DFT results

Q: What does DFT (r2SCAN) give for a single H trapped at an O vacancy in amorphous Sn–Zn–O with an Sn:Zn cation ratio of 1:1 (charge state +1, H bonded to two Sn atoms (1.76 and 2.19 Å), closest O 2.31 Å away from H) (remark: a learned potential made the glass; this method's wavenumbers just missed their lab check)?
A: The highest harmonic wavenumber of H is 1711 cm-1 and the Bader charge of H is -0.42 e.

Task: estimate the DFT (r2SCAN) result for hydrogen interstitial (H_i) in a-In-Ga-Mg-O with In:Ga:Mg = 1:1:1 (charge -1, H coordinated by In at 1.80 Å and Mg at 2.00 Å, nearest-neighbour O of H at 2.48 Å) (remark: a learned potential made the glass; this method's wavenumbers just missed their lab check).
Answer: highest harmonic wavenumber of H 1720 cm-1 and Bader charge of H -0.56 e

Q: What does DFT (r2SCAN) give for a single H trapped at an O vacancy in amorphous In–Si–O with an In:Si cation ratio of 5:1 (-1 charge state, H–Si bond length 1.46 Å, shortest H···O distance 2.40 Å) (remark: a learned potential made the glass; this method's wavenumbers just missed their lab check)?
A: The highest harmonic wavenumber of H is 2261 cm-1 and the Bader charge of H is -0.72 e.

Q: What does DFT (r2SCAN) give for H at an interstitial site in amorphous In-Hf oxide (In:Hf = 5:1 at. ratio) (charge state -1, H bonded to two In atoms (1.80 and 1.89 Å), closest O 2.54 Å away from H) (remark: a learned potential made the glass; this method's wavenumbers just missed their lab check)?
A: The highest harmonic wavenumber of H is 1613 cm-1 and the Bader charge of H is -0.38 e.

Q: What does DFT (r2SCAN) give for H_O (one H on an O site) in amorphous Al-Sn-Zn oxide with Al:Sn:Zn = 1:2:4 (charge +1, H coordinated by Sn at 1.72 Å and Zn at 2.08 Å, nearest-neighbour O of H at 2.40 Å) (remark: a learned potential made the glass; this method's wavenumbers just missed their lab check)?
A: The highest harmonic wavenumber of H is 1904 cm-1 and the Bader charge of H is -0.38 e.

Task: estimate the DFT (r2SCAN) result for hydrogen interstitial (H_i) in a-In-W-Zn-O with In:W:Zn = 3:1:2 (charge -1, H coordinated by In at 1.71 Å and W at 2.04 Å, nearest-neighbour O of H at 2.17 Å) (remark: a learned potential made the glass; this method's wavenumbers just missed their lab check).
Answer: highest harmonic wavenumber of H 1931 cm-1 and Bader charge of H -0.39 e

Q: What does DFT (r2SCAN) give for H at an interstitial site in amorphous In-Mg oxide (In:Mg = 5:1 at. ratio) (charge state -1, H bonded to two In atoms (1.77 and 2.28 Å), closest O 2.39 Å away from H) (remark: a learned potential made the glass; this method's wavenumbers just missed their lab check)?
A: The highest harmonic wavenumber of H is 1632 cm-1 and the Bader charge of H is -0.42 e.